When cotunnite-type CaH₂ is calculated with optB86b-vdW, the magnetic moment is 0.0 Bohr magnetons per atom.
When YFeSi (P4/nmm, No. 129) is calculated with revTPSS, the density ρ is 5.55 g/cm³ and the density of states at the Fermi level is 0.84 per eV per atom.